DFT (r2SCAN) predicts that Sn2BaO3 (space group Cmcm) has a mean Bader charge (Ba) of 1.60 e, a mean Bader charge (Sn) of 1.26 e and a mean Bader charge (O) of -1.37 e.